Calculations on ordered In₀.₅Ga₀.₅S₀.₂₅Se₀.₇₅ in P3m1, trigonal with PBEsol+D3(BJ) (remark: doubtful: it includes the strain energy of another functional's geometry) yield an energy of formation of -0.46 eV/atom.